r2SCAN predicts that KV2H7 (space group Amm2) has an energy of formation of -0.3 eV/atom.